Relaxed structures from a DFT study of interstitial H near the interface of HfO2 on Ga-terminated GaAs(001)

They can include metastable forms and reference structures, such as a clean host or a free molecule. Learned potentials proposed many of the starting structures, and made any amorphous part.

A periodic cell (As40Ga48H3Hf38O87, charge +1), relaxed in r2SCAN:
216
Lattice="11.3358 0 0 0 11.3358 0 0.2078 -0.655 27.7449" pbc="T T T"
Ga 8.35 0.385 0.205
Ga 5.473 8.246 0.192
Ga 3.349 10.818 0.193
Ga 5.934 2.686 0.423
Ga 11.065 3.053 0.358
Ga 2.526 5.534 0.434
Ga 0.413 8.151 0.562
Ga 8.692 5.581 0.753
As 7.393 9.552 1.297
As 4.287 1.328 1.625
As 9.934 1.385 1.759
As 4.2 6.878 1.763
As 1.651 9.835 1.754
As 1.34 4.077 1.888
As 7.15 4.166 1.926
As 10.159 7.004 2.002
H 6.399 10.283 2.242
Ga 0.116 11.259 3.098
Ga 2.883 2.7 3.178
Ga 5.692 5.6 3.232
Ga 2.881 8.349 3.23
Ga 8.643 8.454 3.193
Ga 8.59 2.759 3.276
Ga 5.488 0.181 3.406
Ga 0.119 5.545 3.408
As 1.479 1.298 4.603
As 4.299 4.143 4.615
As 7.153 7.038 4.584
As 4.295 9.795 4.636
As 10.031 9.889 4.589
As 7.185 1.339 4.678
As 9.972 4.146 4.728
As 1.534 6.992 4.74
Ga 2.867 -0.111 6.07
Ga 8.608 -0.102 6.074
Ga 0.085 2.712 6.069
Ga 5.733 2.774 6.073
Ga 2.942 5.559 6.106
Ga 8.533 5.605 6.064
Ga 0.064 8.436 6.06
Ga 5.767 8.421 6.055
As 4.327 1.315 7.434
As 9.975 7.01 7.448
As 10.007 1.32 7.497
As 1.504 4.128 7.459
As 7.15 4.177 7.508
As 4.356 7.002 7.488
As 1.471 9.819 7.515
As 7.165 9.834 7.455
Ga 11.4 5.557 8.827
Ga 5.746 -0.081 8.87
Ga 11.396 -0.094 8.95
Ga 2.948 2.741 8.863
Ga 8.589 2.738 8.921
Ga 5.745 5.6 8.946
Ga 2.914 8.396 8.923
Ga 8.557 8.41 8.87
As 1.56 1.34 10.275
As 7.156 1.303 10.311
As 4.321 4.149 10.316
As 10.014 4.189 10.303
As 1.482 6.908 10.264
As 7.166 7.039 10.332
As 4.358 9.844 10.3
As 9.914 9.818 10.304
Ga 11.335 8.316 11.591
Ga 2.962 -0.059 11.721
Ga 5.758 2.736 11.717
Ga 0.192 2.798 11.654
Ga 8.593 5.621 11.719
Ga 8.465 -0.166 11.807
Ga 2.878 5.521 11.763
Ga 5.758 8.464 11.774
As 10.083 1.346 12.91
As 1.494 9.703 12.861
As 7.164 4.225 13.122
As 4.321 7.003 13.071
As 4.375 1.368 13.194
As 9.95 7.016 13.176
As 1.506 4.107 13.271
As 7.045 9.801 13.371
Ga 11.168 10.885 14.077
Ga 8.588 2.638 14.249
Ga 2.762 8.302 14.401
Ga 5.565 5.487 14.49
Ga 0.255 5.828 14.497
Ga 5.987 0.313 14.731
Ga 3.252 2.979 14.662
Ga 8.693 8.501 14.709
O 7.56 1.285 14.914
O 9.815 9.954 14.952
O 1.616 6.981 15.064
O 4.28 4.385 15.318
H 3.307 9.284 15.469
O 0.594 -0.156 15.738
O 9.049 2.97 16.036
O 3.13 1.993 16.173
O 5.933 6.082 16.198
O 11.108 5.421 16.265
O 8.204 7.799 16.38
O 5.843 0.785 16.541
O 10.868 8.088 16.494
O 5.458 9.092 16.821
Hf 1.688 0.883 17.042
Hf 7.847 1.453 17.016
Hf 10.491 10.167 16.956
O 0.77 2.731 17.144
Hf 1.367 6.971 17.127
O 3.435 7.237 17.144
O 8.775 -0.203 17.206
O 3.369 -0.241 17.291
Hf 10.413 3.802 17.282
Hf 4.224 5.242 17.269
Hf 6.401 7.577 17.494
O 2.192 5.114 17.615
O 1.637 8.965 17.754
Hf 9.703 7.322 17.91
Hf 3.729 9.223 17.852
Hf 4.581 1.41 18.015
O 11.39 0.255 18.194
O 4.077 3.475 18.285
O 9.248 5.299 18.296
O 6.592 2.044 18.609
O 9.203 2.313 18.555
O 5.326 6.092 18.719
O 10.288 9.146 18.753
Hf 1.971 3.537 18.852
O 0.189 6.915 18.873
O 7.897 7.818 18.917
O 2.473 1.526 18.98
O 11.267 3.866 19.191
O 5.012 8.504 19.349
O 4.937 0.118 19.463
Hf 0.87 8.958 19.658
Hf 10.59 1.118 19.841
O 2.548 7.325 20.037
O 2.731 10.054 20.004
Hf 9.625 4.707 20.183
Hf 7.657 2.121 20.307
O 8.82 0.445 20.432
Hf 4.519 6.766 20.548
O 2.28 4.583 20.57
O 0.219 10.727 20.657
O 7.718 4.118 20.834
Hf 4.882 10.004 20.813
Hf 7.936 8.062 20.859
O 0.806 1.863 21.044
Hf 2.336 0.433 21.096
O 9.732 2.744 21.074
O 9.268 6.539 21.094
O 5.042 4.764 21.288
O 6.776 9.696 21.325
O 6.451 6.817 21.352
O 11.158 5.086 21.535
Hf 1.457 6.385 21.478
O 0.459 8.17 21.515
O 9.259 9.404 21.633
O 3.523 2.168 21.689
O 6.75 1.176 21.846
O 4.389 8.343 21.979
O 4.123 -0.113 22.209
Hf 3.408 4.057 22.206
Hf 8.084 -0.373 22.288
Hf 11.275 3.122 22.429
Hf 6.69 4.978 22.412
O 3.233 6.211 22.422
Hf 11.088 9.86 22.613
O 1.622 10.765 22.733
Hf 10.052 6.31 23.075
O 9.917 0.195 23.155
O 1.652 3.885 23.211
O 7.993 6.272 23.338
Hf 4.726 1.454 23.368
O 9.915 4.237 23.534
O 0.7 6.419 23.52
O 6.379 3.09 23.572
O 10.127 8.314 23.722
Hf 4.185 7.633 23.859
O 0.35 1.983 24.019
O 5.57 5.663 24.032
O 7.693 10.258 24.114
O 3.922 3.407 24.175
O 3.001 1.113 24.505
O 2.32 8.295 24.526
O 4.379 9.766 24.459
O 6.065 8.007 24.608
Hf 2.442 10.39 24.666
O 5.921 0.72 24.824
O 0.187 10.224 24.767
Hf 10.576 0.709 25.124
Hf 1.939 2.916 25.064
O 3.358 6.116 25.233
O 9.149 2.148 25.312
Hf 7.145 2.369 25.298
O 9.651 6.276 25.286
Hf 7.426 6.528 25.288
Hf 6.189 9.878 25.309
Hf 1.415 6.572 25.399
O 7.78 4.402 25.523
Hf 9.882 4.246 25.553
O 0.632 4.569 25.58
Hf 9.929 8.794 25.614
Hf 4.764 4.678 25.653
O 8.036 8.334 26.153
O 0.528 1.793 26.456
O 11.445 7.916 26.549
O 9.61 10.677 26.465
O 5.751 3.052 26.634
O 2.489 10.622 26.599
O 3.117 3.861 26.653
O 5.865 6.198 26.683
O 7.286 0.874 27.217
O 5.09 9.245 27.215
H 8.235 5.937 27.507
O 1.793 6.305 27.515
O 10.032 3.728 27.573

A periodic cell (As40Ga48H3Hf38O87, charge +1), relaxed in r2SCAN:
216
Lattice="11.3358 0 0 0 11.3358 0 0.2078 -0.655 27.7449" pbc="T T T"
Ga 8.281 0.358 0.234
Ga 5.574 8.363 0.163
Ga 3.378 10.892 0.167
Ga 5.908 2.703 0.414
Ga 11.009 2.935 0.414
Ga 0.455 8.211 0.572
Ga 8.688 5.57 0.825
As 7.193 9.813 1.528
As 4.351 1.302 1.627
As 1.654 9.913 1.749
As 9.874 1.335 1.789
As 1.304 4.121 1.815
As 7.137 4.148 1.949
As 10.139 7.086 1.977
As 4.472 7.242 2.049
H 5.406 8.129 2.839
Ga 0.103 -0.053 3.119
Ga 2.93 2.715 3.083
Ga 5.783 11.201 3.087
Ga 8.592 8.548 3.174
Ga 8.573 2.735 3.318
Ga 5.76 5.553 3.337
Ga 0.081 5.583 3.361
Ga 2.803 8.502 3.351
As 7.136 1.277 4.623
As 1.495 1.365 4.561
As 4.277 4.132 4.617
As 7.212 7.048 4.631
As 4.329 9.906 4.643
As 10.036 9.898 4.607
As 9.975 4.168 4.713
As 1.505 6.992 4.733
Ga 2.906 -0.03 6.048
Ga 5.743 2.736 6.031
Ga 5.748 8.449 6.033
Ga 8.599 -0.067 6.056
Ga 0.096 2.744 6.052
Ga 2.937 5.577 6.101
Ga 8.573 5.619 6.095
Ga 0.064 8.447 6.072
As 7.167 9.849 7.446
As 10.014 1.343 7.48
As 4.335 1.355 7.46
As 1.506 4.149 7.464
As 7.148 4.172 7.48
As 4.359 7.019 7.478
As 9.994 7.029 7.481
As 1.494 9.863 7.479
Ga 0.077 5.574 8.845
Ga 0.069 -0.076 8.925
Ga 5.751 -0.071 8.864
Ga 2.954 2.772 8.875
Ga 8.594 2.755 8.905
Ga 5.753 5.606 8.922
Ga 2.913 8.424 8.9
Ga 8.553 8.431 8.871
As 7.162 1.32 10.304
As 1.56 1.356 10.274
As 4.328 4.179 10.322
As 10.016 4.2 10.306
As 1.494 6.934 10.268
As 7.17 7.042 10.327
As 9.925 9.839 10.297
As 4.355 9.857 10.296
Ga 11.341 8.336 11.59
Ga 2.955 -0.05 11.717
Ga 0.197 2.812 11.657
Ga 5.766 2.759 11.707
Ga 8.601 5.632 11.723
Ga 8.473 -0.149 11.791
Ga 2.882 5.543 11.768
Ga 5.753 8.467 11.755
As 10.087 1.357 12.913
As 1.494 9.712 12.882
As 7.176 4.232 13.134
As 4.329 7.015 13.077
As 4.372 1.393 13.177
As 9.956 7.033 13.185
As 1.502 4.13 13.282
As 7.046 9.806 13.347
Ga 11.141 10.879 14.076
Ga 8.601 2.643 14.265
Ga 2.773 8.306 14.41
Ga 5.576 5.499 14.492
Ga 0.255 5.853 14.528
Ga 6.001 0.332 14.672
Ga 3.253 2.996 14.657
Ga 8.67 8.506 14.708
O 7.589 1.269 14.917
O 9.785 9.962 14.97
O 1.644 6.973 15.1
O 4.293 4.393 15.321
H 3.329 9.27 15.485
O 0.542 -0.14 15.746
O 9.037 2.964 16.074
O 3.112 2.032 16.188
O 5.945 6.087 16.205
O 11.072 5.456 16.298
O 8.22 7.807 16.396
O 5.811 0.836 16.476
O 10.912 8.122 16.512
O 5.497 9.113 16.828
Hf 1.636 0.913 17.021
Hf 7.808 1.45 17.02
Hf 10.453 10.185 16.968
O 0.765 2.773 17.132
O 3.303 -0.223 17.168
O 8.727 -0.199 17.233
Hf 1.425 7.009 17.159
O 3.492 7.25 17.192
Hf 10.398 3.826 17.294
Hf 4.232 5.24 17.269
Hf 6.396 7.572 17.514
O 2.198 5.128 17.641
O 1.694 8.976 17.799
Hf 4.535 1.373 17.942
Hf 9.732 7.312 17.894
Hf 3.793 9.32 17.871
O 11.342 0.303 18.196
O 4.065 3.456 18.284
O 9.269 5.299 18.336
O 6.523 1.958 18.643
O 9.128 2.333 18.619
O 5.362 6.019 18.73
Hf 1.984 3.528 18.85
O 10.293 9.148 18.759
O 0.211 6.926 18.898
O 7.921 7.779 18.925
O 2.467 1.498 18.97
O 4.917 -0.193 19.161
O 11.251 3.795 19.216
O 5.052 8.416 19.341
Hf 0.871 8.955 19.668
Hf 10.598 1.147 19.877
O 2.562 7.283 20.047
O 2.724 10.037 20.032
Hf 9.64 4.681 20.217
Hf 7.646 2.115 20.281
O 8.822 0.458 20.467
Hf 4.534 6.716 20.521
O 2.251 4.557 20.588
O 0.216 10.739 20.664
O 7.715 4.102 20.817
Hf 4.897 9.952 20.771
Hf 7.94 8.02 20.863
Hf 2.327 0.416 21.108
O 0.818 1.869 21.077
O 9.289 6.519 21.138
O 9.733 2.744 21.159
O 5.035 4.716 21.314
O 6.784 9.661 21.325
O 6.457 6.78 21.37
Hf 1.456 6.38 21.474
O 0.483 8.172 21.542
O 11.164 5.052 21.587
O 9.262 9.384 21.642
O 3.532 2.161 21.657
O 6.662 1.115 21.797
O 4.388 8.315 21.938
O 4.165 -0.109 22.107
Hf 3.385 4.038 22.219
Hf 8.094 -0.406 22.283
Hf 6.693 4.922 22.421
O 3.225 6.185 22.428
Hf 11.28 3.09 22.498
Hf 11.086 9.859 22.635
O 1.635 10.748 22.734
Hf 10.055 6.289 23.123
O 9.906 0.188 23.159
Hf 4.923 1.466 23.205
O 1.672 3.837 23.324
O 8.007 6.171 23.356
O 6.52 3.039 23.511
O 0.708 6.377 23.568
O 10.047 4.237 23.692
O 10.134 8.293 23.737
Hf 4.199 7.615 23.813
O 0.411 1.853 24.006
O 4.043 3.346 24.117
O 5.589 5.603 24.075
O 7.754 10.208 24.114
O 3.11 1.047 24.425
O 4.391 9.734 24.395
O 6.082 7.98 24.509
O 2.325 8.318 24.452
Hf 2.468 10.383 24.636
O 5.97 0.698 24.753
O 11.513 10.212 24.765
Hf 2.078 2.661 24.977
Hf 10.561 0.684 25.165
O 3.338 6.131 25.219
O 9.173 2.167 25.332
Hf 7.165 2.349 25.336
O 9.592 6.331 25.331
Hf 7.378 6.505 25.291
Hf 6.202 9.84 25.265
Hf 1.425 6.735 25.388
O 7.774 4.385 25.558
Hf 9.847 8.773 25.628
Hf 9.827 4.293 25.684
Hf 4.707 4.693 25.684
O 0.62 4.731 25.945
O 7.929 8.34 26.16
O 0.519 1.771 26.465
O 3.041 3.723 26.507
O 9.569 10.655 26.482
O 5.72 3.067 26.615
O 11.425 7.964 26.556
O 2.496 10.634 26.561
O 5.827 6.226 26.704
O 5.097 9.293 27.123
O 7.312 0.948 27.189
Ga 1.769 4.632 27.509
H 8.267 5.851 27.479
O 1.958 6.458 27.536
O 9.998 3.661 27.647

A periodic cell (As40Ga48H3Hf38O87, charge +1), relaxed in r2SCAN:
216
Lattice="11.3358 0 0 0 11.3358 0 0.2078 -0.655 27.7449" pbc="T T T"
Ga 8.31 0.373 0.213
Ga 5.532 8.303 0.221
Ga 3.372 10.855 0.174
Ga 5.906 2.667 0.402
Ga 11.064 3.064 0.357
Ga 2.511 5.545 0.422
Ga 0.422 8.178 0.547
Ga 8.682 5.59 0.754
As 7.22 9.807 1.508
As 4.347 1.274 1.645
As 9.95 1.377 1.737
As 4.202 6.857 1.721
As 1.691 9.828 1.751
As 1.353 4.072 1.885
As 7.173 4.119 1.905
As 10.159 7.035 1.976
Ga 0.148 -0.071 3.065
Ga 2.922 2.659 3.135
Ga 8.708 8.604 3.088
Ga 5.803 11.17 3.068
Ga 5.656 5.501 3.157
Ga 2.934 8.344 3.233
Ga 8.574 2.687 3.272
Ga 0.139 5.58 3.377
H 6.123 8.076 3.485
As 7.014 7.227 4.364
As 7.158 1.244 4.605
As 1.495 1.303 4.58
As 4.299 4.106 4.609
As 4.334 9.842 4.601
As 10.081 9.91 4.594
As 9.995 4.123 4.669
As 1.566 6.983 4.726
Ga 2.895 -0.11 6.019
Ga 8.618 -0.086 6.043
Ga 5.744 2.681 5.991
Ga 0.113 8.442 6.024
Ga 0.113 2.695 6.058
Ga 2.958 5.541 6.094
Ga 5.712 8.471 6.095
Ga 8.8 5.309 6.362
As 4.335 1.301 7.426
As 10.02 1.314 7.488
As 1.516 4.122 7.454
As 7.098 4.097 7.526
As 4.361 6.983 7.495
As 10.009 7.05 7.466
As 1.502 9.823 7.495
As 7.189 9.841 7.452
Ga 0.096 5.542 8.848
Ga 0.08 -0.105 8.934
Ga 5.754 -0.089 8.865
Ga 2.962 2.728 8.855
Ga 8.611 2.695 8.948
Ga 2.923 8.396 8.919
Ga 8.542 8.42 8.891
Ga 5.745 5.599 8.963
As 1.571 1.331 10.269
As 7.156 1.285 10.325
As 4.326 4.137 10.318
As 10.021 4.182 10.306
As 1.495 6.915 10.273
As 7.175 7.027 10.341
As 4.369 9.837 10.299
As 9.929 9.818 10.302
Ga 11.339 8.316 11.6
Ga 2.97 -0.065 11.721
Ga 5.763 2.732 11.726
Ga 0.206 2.786 11.655
Ga 8.604 5.613 11.732
Ga 8.477 -0.178 11.817
Ga 2.887 5.514 11.767
Ga 5.762 8.46 11.779
As 10.092 1.341 12.911
As 1.503 9.699 12.864
As 7.168 4.221 13.128
As 4.326 7 13.074
As 4.379 1.363 13.195
As 9.957 7.013 13.182
As 1.513 4.104 13.269
As 7.052 9.791 13.376
Ga 11.175 10.879 14.081
Ga 8.595 2.632 14.25
Ga 2.769 8.299 14.411
Ga 5.571 5.489 14.498
Ga 0.264 5.825 14.501
Ga 5.993 0.309 14.731
Ga 3.258 2.979 14.662
Ga 8.699 8.494 14.725
O 7.571 1.272 14.908
O 9.82 9.949 14.951
O 1.621 6.982 15.068
O 4.283 4.387 15.317
H 3.324 9.289 15.463
O 0.597 -0.158 15.739
O 9.049 2.969 16.034
O 3.131 1.992 16.168
O 5.93 6.088 16.204
O 11.115 5.414 16.26
O 8.2 7.801 16.391
O 5.844 0.791 16.533
O 10.862 8.084 16.5
O 5.454 9.099 16.83
Hf 1.687 0.887 17.044
Hf 7.85 1.452 17.017
Hf 10.495 10.166 16.961
O 0.773 2.735 17.141
Hf 1.366 6.975 17.137
O 8.777 -0.207 17.201
O 3.434 7.244 17.151
O 3.366 -0.239 17.279
Hf 10.414 3.802 17.284
Hf 4.221 5.245 17.274
Hf 6.392 7.583 17.509
O 2.191 5.117 17.62
O 1.633 8.971 17.754
Hf 9.698 7.328 17.925
Hf 3.728 9.233 17.867
Hf 4.581 1.407 18.01
O 11.388 0.26 18.192
O 4.076 3.474 18.281
O 9.248 5.302 18.294
O 9.202 2.313 18.548
O 6.591 2.041 18.605
O 5.322 6.089 18.723
O 10.29 9.152 18.758
Hf 1.971 3.537 18.858
O 0.186 6.916 18.877
O 7.891 7.828 18.927
O 2.477 1.526 18.977
O 11.265 3.866 19.189
O 4.947 0.088 19.431
O 5.015 8.499 19.354
Hf 0.873 8.965 19.665
Hf 10.588 1.121 19.843
O 2.539 7.335 20.034
O 2.731 10.062 20.002
Hf 9.622 4.709 20.183
Hf 7.655 2.123 20.305
O 8.818 0.447 20.428
O 2.28 4.592 20.567
Hf 4.512 6.765 20.552
O 0.221 10.734 20.658
O 7.715 4.122 20.832
Hf 4.881 10.008 20.817
Hf 7.925 8.062 20.873
O 0.803 1.873 21.04
Hf 2.327 0.438 21.104
O 9.726 2.745 21.071
O 9.268 6.546 21.087
O 5.037 4.762 21.292
O 6.769 9.696 21.346
O 6.439 6.817 21.354
O 11.153 5.086 21.532
Hf 1.448 6.388 21.475
O 0.452 8.176 21.515
O 9.254 9.408 21.636
O 3.512 2.174 21.689
O 6.745 1.178 21.835
O 4.372 8.349 21.971
O 4.123 -0.101 22.2
Hf 3.401 4.061 22.212
Hf 8.084 -0.365 22.291
Hf 11.264 3.121 22.436
Hf 6.683 4.968 22.418
O 3.227 6.216 22.418
Hf 11.082 9.865 22.62
O 1.619 10.768 22.735
O 9.92 0.21 23.144
Hf 10.043 6.317 23.073
O 1.641 3.888 23.208
O 7.987 6.271 23.326
Hf 4.723 1.463 23.374
O 9.909 4.247 23.533
O 0.691 6.422 23.512
O 6.375 3.086 23.567
O 10.119 8.319 23.727
Hf 4.17 7.644 23.854
O 0.348 1.981 24.02
O 5.569 5.662 24.041
O 7.717 10.277 24.123
O 3.918 3.419 24.178
O 2.998 1.12 24.506
O 2.303 8.304 24.516
O 4.368 9.768 24.457
O 6.067 8.017 24.551
Hf 2.435 10.396 24.669
O 5.918 0.719 24.818
O 11.508 10.233 24.765
Hf 10.566 0.715 25.131
Hf 1.932 2.924 25.064
O 3.346 6.129 25.227
O 9.148 2.165 25.302
Hf 7.142 2.372 25.308
O 9.63 6.29 25.289
Hf 7.407 6.54 25.277
Hf 6.195 9.867 25.297
Hf 1.401 6.585 25.393
O 7.768 4.41 25.524
Hf 9.871 4.257 25.554
O 0.62 4.578 25.572
Hf 9.897 8.805 25.618
Hf 4.757 4.7 25.666
O 7.992 8.353 26.142
O 0.521 1.802 26.454
O 11.429 7.933 26.541
O 9.596 10.684 26.474
O 5.735 3.067 26.632
O 3.102 3.869 26.645
O 2.47 10.619 26.601
O 5.86 6.24 26.683
O 7.304 0.915 27.188
O 5.1 9.259 27.181
H 8.202 5.94 27.524
O 1.774 6.31 27.5
O 10.032 3.744 27.575

A periodic cell (As40Ga48H3Hf38O87, net moment 1 μB), relaxed in r2SCAN:
216
Lattice="11.3358 0 0 0 11.3358 0 0.2078 -0.655 27.7449" pbc="T T T"
Ga 8.306 0.394 0.217
Ga 5.487 8.309 0.222
Ga 3.352 10.875 0.193
Ga 5.903 2.696 0.429
Ga 11.058 3.073 0.375
Ga 2.505 5.55 0.453
Ga 0.374 8.168 0.585
Ga 8.676 5.613 0.778
As 7.182 9.796 1.461
As 4.336 1.295 1.647
As 9.942 1.38 1.745
As 4.208 6.877 1.752
As 1.675 9.826 1.751
As 1.334 4.086 1.905
As 7.16 4.152 1.928
As 10.076 7.091 2.048
Ga 5.809 11.166 3.058
Ga 0.146 11.257 3.077
Ga 2.915 2.668 3.153
Ga 5.692 5.575 3.222
Ga 2.913 8.345 3.243
Ga 8.59 2.722 3.288
Ga 8.516 8.592 3.288
Ga 0.082 5.577 3.395
H 7.374 9.691 4.005
As 1.511 1.283 4.593
As 7.167 1.251 4.597
As 4.312 4.11 4.606
As 7.158 6.957 4.615
As 4.375 9.796 4.566
As 10.123 9.888 4.621
As 9.989 4.12 4.718
As 1.554 6.968 4.728
Ga 8.636 -0.095 6.032
Ga 5.769 2.701 6.007
Ga 5.766 8.391 6.023
Ga 2.937 11.188 6.005
Ga 0.111 2.692 6.054
Ga 2.961 5.531 6.091
Ga 8.555 5.549 6.074
Ga 0.119 8.412 6.069
As 4.351 1.29 7.412
As 9.994 6.991 7.438
As 7.19 9.815 7.416
As 10.026 1.31 7.491
As 1.521 4.111 7.454
As 7.153 4.121 7.491
As 4.367 6.981 7.483
As 1.527 9.815 7.498
Ga 5.774 -0.108 8.839
Ga 2.973 2.716 8.841
Ga 0.08 5.543 8.818
Ga 8.569 8.399 8.846
Ga 0.089 -0.11 8.922
Ga 8.608 2.718 8.913
Ga 5.762 5.57 8.921
Ga 2.936 8.379 8.916
As 1.58 1.325 10.265
As 7.171 1.281 10.302
As 4.337 4.129 10.306
As 10.028 4.176 10.3
As 1.495 6.895 10.26
As 7.182 7.019 10.313
As 4.383 9.829 10.292
As 9.935 9.803 10.286
Ga 0.21 2.784 11.643
Ga 11.347 8.304 11.584
Ga 2.981 -0.075 11.708
Ga 5.774 2.72 11.705
Ga 2.894 5.505 11.75
Ga 8.607 5.611 11.711
Ga 8.486 -0.184 11.791
Ga 5.777 8.445 11.76
As 10.097 1.334 12.903
As 1.506 9.692 12.858
As 7.174 4.215 13.119
As 4.334 6.99 13.065
As 4.387 1.359 13.189
As 9.96 7.006 13.177
As 1.52 4.097 13.266
As 7.061 9.787 13.363
Ga 11.18 10.875 14.074
Ga 8.603 2.63 14.241
Ga 2.773 8.291 14.396
Ga 5.575 5.48 14.492
Ga 0.268 5.818 14.495
Ga 6.003 0.306 14.717
Ga 3.264 2.973 14.656
Ga 8.702 8.492 14.713
O 7.577 1.274 14.91
O 9.826 9.946 14.954
O 1.625 6.976 15.071
O 4.289 4.381 15.323
H 3.322 9.269 15.467
O 0.597 -0.155 15.74
O 9.055 2.969 16.033
O 3.132 1.996 16.173
O 5.934 6.083 16.203
O 11.116 5.416 16.263
O 8.205 7.8 16.39
O 5.846 0.791 16.526
O 10.868 8.086 16.503
O 5.461 9.094 16.829
Hf 1.685 0.891 17.044
Hf 7.85 1.453 17.012
Hf 10.495 10.168 16.957
O 0.772 2.738 17.149
Hf 1.367 6.975 17.135
O 8.778 -0.203 17.203
O 3.436 7.241 17.156
O 3.362 -0.239 17.276
Hf 10.413 3.807 17.285
Hf 4.223 5.242 17.274
Hf 6.398 7.575 17.504
O 2.192 5.118 17.627
O 1.638 8.969 17.761
Hf 9.701 7.331 17.924
Hf 3.733 9.233 17.859
Hf 4.581 1.405 18.002
O 11.388 0.262 18.194
O 4.076 3.473 18.286
O 9.246 5.305 18.298
O 9.201 2.317 18.549
O 6.589 2.045 18.601
O 5.323 6.087 18.725
O 10.291 9.154 18.758
Hf 1.971 3.539 18.866
O 0.185 6.917 18.879
O 7.891 7.825 18.929
O 2.476 1.527 18.98
O 11.263 3.871 19.194
O 4.952 0.075 19.413
O 5.005 8.496 19.355
Hf 0.873 8.965 19.668
Hf 10.587 1.126 19.842
O 2.532 7.335 20.046
O 2.726 10.067 20.011
Hf 9.618 4.714 20.189
Hf 7.654 2.128 20.302
O 8.818 0.45 20.424
O 2.276 4.596 20.575
Hf 4.507 6.766 20.555
O 0.215 10.737 20.661
O 7.709 4.126 20.838
Hf 4.872 10.009 20.815
Hf 7.919 8.061 20.874
O 0.797 1.878 21.043
Hf 2.318 0.441 21.112
O 9.722 2.75 21.073
O 9.263 6.547 21.096
O 5.029 4.764 21.299
O 6.764 9.699 21.332
O 6.434 6.816 21.358
O 11.146 5.089 21.541
Hf 1.441 6.391 21.488
O 0.448 8.18 21.521
O 9.248 9.409 21.636
O 3.499 2.18 21.699
O 6.746 1.184 21.828
O 4.368 8.35 21.974
O 4.122 -0.091 22.194
Hf 3.394 4.065 22.226
Hf 8.075 -0.362 22.286
Hf 11.256 3.125 22.444
Hf 6.674 4.965 22.431
O 3.218 6.22 22.43
Hf 11.072 9.869 22.625
O 1.611 10.77 22.74
Hf 10.035 6.317 23.088
O 9.907 0.209 23.151
O 1.631 3.896 23.214
O 7.975 6.273 23.335
Hf 4.708 1.467 23.39
O 9.905 4.248 23.545
O 0.683 6.43 23.527
O 6.358 3.079 23.573
O 10.11 8.326 23.733
Hf 4.152 7.647 23.861
O 0.344 1.98 24.02
O 5.552 5.658 24.045
O 7.681 10.282 24.108
O 3.903 3.423 24.191
O 4.352 9.774 24.448
O 2.986 1.123 24.51
O 2.288 8.309 24.531
O 6.046 8.014 24.562
Hf 2.418 10.399 24.683
O 5.9 0.723 24.835
O 11.5 10.238 24.77
Hf 10.558 0.723 25.14
Hf 1.918 2.933 25.078
O 3.332 6.141 25.244
O 9.139 2.172 25.308
Hf 7.128 2.372 25.326
O 9.625 6.292 25.289
Hf 7.395 6.543 25.289
Hf 6.173 9.868 25.299
Hf 1.385 6.587 25.419
O 7.757 4.41 25.519
Hf 9.855 4.261 25.573
O 0.609 4.583 25.577
Hf 9.892 8.81 25.627
Hf 4.741 4.706 25.682
O 7.986 8.36 26.129
O 0.507 1.816 26.457
O 9.577 10.694 26.463
O 5.723 3.08 26.639
O 11.411 7.933 26.56
O 2.458 10.635 26.606
O 3.087 3.882 26.657
O 5.845 6.242 26.686
O 7.305 0.952 27.197
O 5.068 9.267 27.168
H 8.219 5.932 27.491
O 1.741 6.304 27.529
O 10.031 3.763 27.589
